Simulation summary

Within PBEsol, TaRuCo2 (space group No. 139) is found to have a bulk elastic modulus of 281 GPa.